Q: What does optB88-vdW give for Sb(Al) in B2 RhAl (#221) (1-in-16 replacement)?
A: The near-Fermi-level density of states (DOS, window half-width ≈ 0.4 eV) is 0.478 states/eV per atom.

Q: What does DFT (LDA) give for Pt(As)⁰ in YPt5As (#123) (28 atoms per supercell, pure elements as reference)?
A: The defect formation enthalpy ΔHf is 2.02 eV.